{"formula": "HoRu2Si2", "sg": "I4/mmm", "xc": "r2SCAN meta-GGA", "crystallographic density Dx [g/cm³]": 8.58, "energy relative to competing phases [meV/atom]": -168, "electronic DOS g(EF) [per eV per atom]": 0.42}
{"formula": "CaGdAlO₄", "sg": "Aem2", "xc": "r2SCAN meta-GGA", "crystallographic density Dx [g/cm³]": 6.01, "cohesive energy per atom [eV per atom]": 6.48}
{"formula": "LiIrF₆", "sg": "R3̄", "xc": "r2SCAN meta-GGA", "crystallographic density Dx [g/cm³]": 5.29, "energy relative to competing phases [meV/atom]": -29, "cohesive energy per atom [eV per atom]": 3.84}
{"formula": "V₅AlC₂", "sg": "Immm", "xc": "r2SCAN meta-GGA", "crystallographic density Dx [g/cm³]": 5.55, "energy relative to competing phases [meV/atom]": 90, "cohesive energy per atom [eV per atom]": 5.71, "electronic DOS g(EF) [per eV per atom]": 0.47}
{"formula": "Ag3Au2Sn", "sg": "R32", "xc": "r2SCAN meta-GGA", "crystallographic density Dx [g/cm³]": 12.65, "energy relative to competing phases [meV/atom]": 50, "cohesive energy per atom [eV per atom]": 3.15, "electronic DOS g(EF) [per eV per atom]": 0.29}
{"formula": "InTeS", "sg": "P21/c", "xc": "r²SCAN+rVV10", "crystallographic density Dx [g/cm³]": 5.50, "energy relative to competing phases [meV/atom]": 58, "cohesive energy per atom [eV per atom]": 3.24}
{"formula": "Hg₂ZnSe₃", "sg": "Imm2", "xc": "r2SCAN meta-GGA", "crystallographic density Dx [g/cm³]": 7.21, "energy relative to competing phases [meV/atom]": 15, "cohesive energy per atom [eV per atom]": 2.10}
{"formula": "BiPd₂Te₃", "sg": "P3m1", "xc": "r²SCAN+rVV10", "crystallographic density Dx [g/cm³]": 8.95, "energy relative to competing phases [meV/atom]": 27, "cohesive energy per atom [eV per atom]": 3.49, "electronic DOS g(EF) [per eV per atom]": 0.379}
{"formula": "Nb₃SBr₄Cl₃", "sg": "P3m1", "xc": "r²SCAN+rVV10", "crystallographic density Dx [g/cm³]": 4.68, "energy relative to competing phases [meV/atom]": 26, "cohesive energy per atom [eV per atom]": 4.40}
{"formula": "alpha-Rh₂O₃", "xc": "DFT (PBEsol)", "crystallographic density Dx [g/cm³]": 8.09, "energy relative to competing phases [meV/atom]": 63, "measured": "density = 8.2 g/cm³ (hexagonal, 298 K)"}
{"formula": "Hg₄In₅Te", "sg": "C2/m", "xc": "r²SCAN+rVV10", "crystallographic density Dx [g/cm³]": 9.29, "energy relative to competing phases [meV/atom]": 23, "cohesive energy per atom [eV per atom]": 1.96, "electronic DOS g(EF) [per eV per atom]": 0.41}
{"formula": "fluoborite (Mg₃(BO₃)F₃)", "xc": "r2SCAN meta-GGA", "crystallographic density Dx [g/cm³]": 3.04, "energy relative to competing phases [meV/atom]": -22, "cohesive energy per atom [eV per atom]": 5.59, "measured": "density = 2.96 g/cm³ (nocerine)"}
{"formula": "Sc3Si2", "sg": "P4/mbm", "xc": "r2SCAN meta-GGA", "crystallographic density Dx [g/cm³]": 3.27, "energy relative to competing phases [meV/atom]": 54, "cohesive energy per atom [eV per atom]": 5.05, "electronic DOS g(EF) [per eV per atom]": 0.75}
{"formula": "TbDy₂Ru", "sg": "Pnma", "xc": "r2SCAN meta-GGA", "crystallographic density Dx [g/cm³]": 9.22, "energy relative to competing phases [meV/atom]": -1, "electronic DOS g(EF) [per eV per atom]": 0.61}
{"formula": "LaY2Ge4", "sg": "Immm", "xc": "r2SCAN meta-GGA", "crystallographic density Dx [g/cm³]": 6.21, "energy relative to competing phases [meV/atom]": 24, "electronic DOS g(EF) [per eV per atom]": 0.40}
{"formula": "PbGeTeO₆", "sg": "P312", "xc": "r2SCAN meta-GGA", "crystallographic density Dx [g/cm³]": 6.77, "energy relative to competing phases [meV/atom]": -36, "cohesive energy per atom [eV per atom]": 4.33}
{"formula": "AgIn3As2Se2", "sg": "P-4m2", "xc": "r2SCAN meta-GGA", "crystallographic density Dx [g/cm³]": 5.57, "energy relative to competing phases [meV/atom]": 7, "cohesive energy per atom [eV per atom]": 3.06, "electronic DOS g(EF) [per eV per atom]": 0.00}
{"formula": "TlSc₄Se₃", "sg": "P6₃/mmc", "xc": "DFT (PBEsol)", "crystallographic density Dx [g/cm³]": 6.19, "energy relative to competing phases [meV/atom]": 26, "electronic DOS g(EF) [per eV per atom]": 0.61}
{"formula": "MnRu", "sg": "Pm3̄m", "xc": "r2SCAN meta-GGA", "crystallographic density Dx [g/cm³]": 9.66, "energy relative to competing phases [meV/atom]": -21, "cohesive energy per atom [eV per atom]": 4.88, "electronic DOS g(EF) [per eV per atom]": 0.48}
{"formula": "Ca₄YO(BO₃)₃", "sg": "Cm", "xc": "r²SCAN+rVV10", "crystallographic density Dx [g/cm³]": 3.33, "energy relative to competing phases [meV/atom]": 5, "cohesive energy per atom [eV per atom]": 6.63, "measured": "density = 3.269 g/cm³"}
{"formula": "C₄N₆", "sg": "Cmce", "xc": "r²SCAN+rVV10", "crystallographic density Dx [g/cm³]": 1.65, "energy relative to competing phases [meV/atom]": 711, "cohesive energy per atom [eV per atom]": 5.27}
{"formula": "PtZnGe", "sg": "Pnma", "xc": "r2SCAN meta-GGA", "crystallographic density Dx [g/cm³]": 11.62, "energy relative to competing phases [meV/atom]": 87, "cohesive energy per atom [eV per atom]": 4.02, "electronic DOS g(EF) [per eV per atom]": 0.23}
{"formula": "KScMo₂O₈", "sg": "P3̄m1", "xc": "r²SCAN+rVV10", "crystallographic density Dx [g/cm³]": 3.30, "energy relative to competing phases [meV/atom]": -9, "cohesive energy per atom [eV per atom]": 5.91, "measured": "density = 3.22 g/cm³ (directly measured density)"}
{"formula": "AlGeTe3", "sg": "R-3", "xc": "r²SCAN+D4", "crystallographic density Dx [g/cm³]": 5.38, "energy relative to competing phases [meV/atom]": -5}
{"formula": "A15 Nb₃Al", "sg": "Pm3̄n", "xc": "r2SCAN meta-GGA", "crystallographic density Dx [g/cm³]": 7.30, "energy relative to competing phases [meV/atom]": 38, "electronic DOS g(EF) [per eV per atom]": 1.65, "measured": "density = 7.3 g/cm³ (A15)"}
{"formula": "LiVF₄", "sg": "P2₁/c", "xc": "r2SCAN meta-GGA", "crystallographic density Dx [g/cm³]": 3.42, "energy relative to competing phases [meV/atom]": -8, "cohesive energy per atom [eV per atom]": 4.88}
{"formula": "MgIn2Ge2", "sg": "P4/mbm", "xc": "r²SCAN+rVV10", "crystallographic density Dx [g/cm³]": 5.97, "energy relative to competing phases [meV/atom]": 191, "cohesive energy per atom [eV per atom]": 2.96, "electronic DOS g(EF) [per eV per atom]": 0.39}
{"formula": "trigonal Y₂O₂S", "xc": "r2SCAN meta-GGA", "crystallographic density Dx [g/cm³]": 4.89, "energy relative to competing phases [meV/atom]": -105, "cohesive energy per atom [eV per atom]": 6.89, "measured": "density = 4.9 g/cm³ (hexagonal)"}
{"formula": "AsTeS₂", "sg": "P1", "xc": "r²SCAN+D4", "crystallographic density Dx [g/cm³]": 3.68, "energy relative to competing phases [meV/atom]": 52}
{"formula": "RuIn₃", "sg": "P4₂/mnm", "xc": "r2SCAN meta-GGA", "crystallographic density Dx [g/cm³]": 8.22, "energy relative to competing phases [meV/atom]": -241, "cohesive energy per atom [eV per atom]": 3.62}
{"formula": "CuHg₂InSe₄", "sg": "Cm", "xc": "r²SCAN+rVV10", "crystallographic density Dx [g/cm³]": 7.03, "energy relative to competing phases [meV/atom]": 32, "cohesive energy per atom [eV per atom]": 2.75}
{"formula": "rocksalt InN", "xc": "r2SCAN meta-GGA", "crystallographic density Dx [g/cm³]": 8.48, "energy relative to competing phases [meV/atom]": 169, "cohesive energy per atom [eV per atom]": 3.52, "measured": "InN (P63mc): density = 6.81 g/cm³ (298 K), cohesive energy = 3.86 eV per atom (heats of formation)"}